Formula  Symmetry  Method  Result
CsLa(SO4)2  P21/c  r2SCAN  elastic constant (C44) 29.4 GPa; elastic constant (C55) 17.3 GPa; elastic constant (C66) 13.9 GPa; elastic constant (C15) -7.9 GPa; elastic constant (C25) -0.7 GPa; elastic constant (C35) -9.2 GPa
Cu6ZnAl5  Immm  r2SCAN  plasma frequency 6.48 eV; rms Fermi velocity 9.84 ×10⁵ m/s; resistivity times mean free path 12.7 ×10⁻¹⁶ Ω m²; lowest plasma frequency 6.17 eV; highest plasma frequency 6.96 eV; resistivity times mean free path along best axis 11.4 ×10⁻¹⁶ Ω m²
BaLaSn  I4/mmm  r2SCAN  mean Bader charge (Ba) 1.18 e; mean Bader charge (La) 0.82 e; mean Bader charge (Sn) -2.00 e
Sr2MnNbO6  I4/m  r2SCAN+U  mean spins with what they induce (Mn) 4 μB